Simulation summary

Mg(OH)2·H2O [P1, #1]
functional: r²SCAN+D3
energy of formation: -1.56 eV/atom